Compound; Symmetry; Case; Functional; Displacement of surface oxygen atoms away from the middle of the slab [Å]
rhombohedral Sc2(SO4)3 (scandium(III) sulfate); R-3c; (01-12) surface, O-terminated, with SO2 beneath; r2SCAN meta-GGA; -0.03